Computed values

orthorhombic NbKO3 [Amm2, #38], substitutional Ga on the Nb site (GaNb), 1 of 6 replaced by SevenNet-0 (machine-learned potential) -> substitution energy 6.73 eV